Calculated properties

Calculations on the 119Sn Mössbauer spectrum of ErIrSn (P-62m) with DFT-r2SCAN yield a tin isomer shift referenced to SnO2 or CaSnO3 of 1.60 mm/s, a Mössbauer quadrupole splitting of tin of -0.41 mm/s, a zz component of the Sn electric-field-gradient tensor in its principal axis system of 4.30 ×10²¹ V/m² and an electric field gradient asymmetry η at the tin nucleus of 0.95.